Computed values

When silicon-site vanadium (site 1 of 2) in SiO₂ [C2/c] (doped with 16.7% vanadium) is calculated with r2SCAN+SOC, the total magnetic moment per cell is 1 μ_B, the maximum site-projected spin moment is 0.920 μ_B and the largest magnitude of the atomic orbital moment μL is 0.011 μ_B.

When the Bi_{Se} defect (site 2 of 4) in a sheet of WMo₂Se₄Te₂ (site fraction 1/12) is calculated with revTPSS, the total magnetic moment per cell is 1 μ_B and the maximum site-projected spin moment is 0.230 μ_B.